DFT results

Within HSE06, adolfpateraite (KUO₂(SO₄)(OH)·H₂O) is found to have a theoretical band gap of 4.5 eV.